Simulation summary

r2SCAN with a full core hole gives an O atom (neighbours Zn at 1.92 Å (which has 4 O), Zn at 1.97 Å (4 O), Zn at 2.13 Å (4 O), In at 2.17 Å (6 O)) in a-InGaZnO4 (low density, 5.24 g/cc) (defect-free, quenched sample 5, 1 eV broadening, energy scale calibrated to ZnO's measured peak) (remark: such values missed their lab check; a learned potential made the glass) an oxygen K-edge XAS onset (0.25 Mb cross-section threshold) of 532.08 eV, a center of mass of the O K-edge XAS spectrum between 528 and 548 eV of 538.49 eV, an O K-edge NEXAFS peak position (1st of 2) of 534.6 eV and an O K-edge absorption peak energy (2nd of 2 peaks) of 540.6 eV.